First-principles data

compound, space group, theory, conduction-band effective mass [mₑ]
KHBr, C2/m, r2SCAN+rVV10, 0.93
CuCrZrS4, Cm, r²SCAN, 0.71